Simulation summary

Compound  Case  Method  Remark  Result
hydroxylated rutile SnO2(110) (4.7 terminal OH nm⁻², 4.7 bridging OH nm⁻²)  reaction O-H* + InCl3 → O-InCl2* + HCl (first ligand exchange), 1.29 nm² cell  HSE06-D3(BJ)//r2SCAN+rVV10  not checked against measurements; other bonds change too; sensitive to the slab's thickness  energy of reaction between isolated reactants and isolated products -0.63 eV; reaction energy to the adsorbed product state, referenced to the separated reactants, before desorption -0.88 eV; ΔE_des of the gaseous product 0.25 eV
the gas-phase dissociative electron attachment e⁻ + CoCl2(py) → CoCl2⁻ + pyridine  py: pyridine  ωB97M-V//ωB97X-D3(BJ)  not checked against measurements  thermodynamic energy threshold E_thr at 0 K -1.24 eV
amorphous Ga2O3  O atom (bonded to 3 Ga; 3.86 Å from the defect) at an O vacancy (charge +2; the missing O was bonded to 3 Ga; nearest metals Ga at 2.1 Å, Ga at 2.1 Å, Ga at 2.3 Å, Ga at 2.7 Å and Ga at 3.1 Å)  r2SCAN meta-GGA  such values missed their lab check; a learned potential made the glass  ¹⁷O NMR quadrupolar coupling parameter C_Q 6.99 MHz; quadrupole asymmetry parameter η 0.17
gaseous RuS  name: ruthenium monosulfide  ωB97M-V//ωB97X-D3(BJ)  -  Ru 4d AO contribution to the ionized MO (vertical ionization) 100 %; RMS radius of the vertically ionized orbital 1.0 angstrom
bare Cu(111)  ordered monolayer of the alkyne C10H18 (R-C≡CH → RCC* + ½ H2, R = octyl), 3.64 molecules per nm², 1 per cell  r2SCAN+rVV10 on rev-vdW-DF2 geometries  not checked against measurements  reaction energy per molecule relative to the uncoated surface and gas-phase molecules (negative = favorable) -1.60 eV; bare-substrate work function 4.95 eV
carbon outdiffusion at the tungsten (110) surface  1.8 C atoms/nm², from its most stable site 2.15 to 4.3 Å deep to that up to 2.15 Å deep  BEEF-vdW on rescaled rev-vdW-DF2 geometries  -  overall activation energy (no ZPE) 1.72 eV
initially clean, siloxane-capped alpha-quartz SiO2(0001) after adsorption of 2.8 × 10¹⁴ HF molecules/cm²  1.44 nm² cell  r2SCAN+rVV10  a rebuilt layer, which a real surface needn't reach  mean atoms-in-molecules (AIM) charge by Bader partitioning for added F with Si coordination number 1 -0.86 e; average F-Si distance for added F with 1 bonded Si neighbors 1.567 angstrom
In single atom on freestanding graphene with a V6 hole (one C6 ring removed) edged by 6 substitutional O atoms  -  RPBE on r2SCAN+rVV10 geometries  not checked against measurements; leaving the opening costs more  penetration barrier through the sheet from the landing site 0.04 eV
gas-phase dissociative electron attachment e⁻ + WOCl4(OMe2) → WCl4(OMe2) + O⁻  -  PBE0-D3(BJ)//ωB97X-D3(BJ)  not checked against measurements  thermodynamic energy threshold E_thr at 0 K 4.44 eV
amorphous phase of In-Ga-Zn-O with 1:3:2 cation stoichiometry  O vacancy (charge +1; the missing O was bonded to 2 Ga and 1 Zn; nearest metals Ga at 1.8 Å, Ga at 1.8 Å, Zn at 2.1 Å, Ga at 2.9 Å and Zn at 3.5 Å)  r2SCAN meta-GGA  not checked against measurements; a learned potential made the glass; this form is never the stable one in HSE06  standard deviation of the full EPR spectrum due to In, Ga and H hyperfine splittings 43.6 mT; standard deviation of the full EPR spectrum due to In, Ga and H hyperfine splittings excluding the largest-contributing nucleus 19.4 mT; normalized participation ratio of the spin density (~170-atom cell) 0.057
AlN(10-10), with one NH2 on each top Al and one H on each top N, after adsorbing 2.2 HF per nm²  0.93 nm² cell  r2SCAN+rVV10  -  mean atoms-in-molecules (AIM) charge by Bader partitioning for added H with N coordination number 1 0.42 e; average H-N distance for added H with 1 bonded N neighbors 1.027 angstrom
gas-phase conversion of AlCl3 to Al(SiH3)Cl2 via silylation by Si2H6 with release of SiH3Cl  -  r2SCAN-D4//ωB97X-D3(BJ)  not checked against measurements  enthalpy change from reactants to products at 298 K 56.2 kJ/mol